Simulation summary

compound, symmetry, method, result, expt.
orthorhombic ZnMoHf, "Imma, No. 74", DFT (r2SCAN), magnetic moment 0.0 μ_B/atom, -
LiPt3, P-6m2, DFT (r2SCAN), calculated band gap 0.0 eV, -
tetragonal SnHgLi2Te4, "I-4, No. 82", hybrid DFT (HSE06), magnetic moment 0.0 μ_B/atom, -
monoclinic MoSeS, "Cm, No. 8", r2SCAN+rVV10, cell volume per atom 19 Å3/atom, -
tetragonal NbOCl3, "P-421m, No. 113", r2SCAN+D4, density ρ 3.04 g/cm³; energy relative to competing phases -21 meV/atom, NbOCl3 (P42/mnm): density 3.05 g/cm³
NaAgH2S2, P3m1, DFT (r2SCAN), cell volume per atom 19 Å3/atom, -
rhombohedral CoCuLuSmO6, "R3, No. 146", "a learned potential, quasi-harmonic to first order, on a structure that the potential relaxed and DFT didn't", "αL (directional avg., 300 K, ML potential) 10.2 ppm/K; MLIP-predicted mean CLTE, 300 K to 1000 K 12.4 ppm/K; MLIP-predicted mode-averaged Gruneisen parameter at T = 300 K 1.51; αV KT (300 K, ML potential) 4.72 MPa/K; a-axis CTE at 300 K (MLIP) 11.7 ppm/K; linear thermal expansion coefficient along the b axis at 300 K from a machine-learned potential 11.7 ppm/K", -
RbTlCl2, Fm-3m, "r2SCAN, of the electrons alone, at long wavelengths", refractive index anisotropy (Δn) 0.000; optical refractive index 1.903, -
orthorhombic HgCsP, "Cmcm, No. 63", r2SCAN+rVV10, cell volume per atom 36 Å3/atom, -
hexagonal LaB2N3, "P63/mcm, No. 193", hybrid DFT (HSE06), calculated band gap 2.5 eV, -
cubic ZnRu2Nb, "Fm-3m, No. 225", DFT (r2SCAN), magnetic moment 0.0 μ_B/atom, -
Sb2Te3, P-3m1, hybrid DFT (HSE06), calculated band gap 0.5 eV, "Sb2Te3 (tetradymite, R-3m): band gap 0.3 eV (298 K)"
rhombohedral NiSe, "R3m, No. 160", r2SCAN+rVV10, formation energy from the elements -0.3 eV per atom, "NiSe (phase not stated): formation enthalpy -74.893 kJ/mol, or -0.38811 eV/atom"
monoclinic WS4, "C2, No. 5", r2SCAN+D4, formation energy from the elements -0.5 eV per atom, -
rhombohedral KF3, "R-3m, No. 166", hybrid DFT (HSE06), low-frequency dielectric constant 15, -
LuNi2Ge2, I4/mmm, DFT (r2SCAN), density ρ 9.43 g/cm³; energy relative to competing phases -46 meV/atom; energy of cohesion 4.93 eV per atom; density of states at the Fermi level 0.59 per eV per atom, -